Simulation summary

Compound  Symmetry  Theory  Bulk modulus [GPa]
Rb₂AsCl₅  I4mm, tetragonal  DFT-PBEsol  12
ordered Hf₀.₅Zr₀.₅PtS₄  C2/m, monoclinic  PET-OMat-S+D3(BJ) (machine-learned potential)  47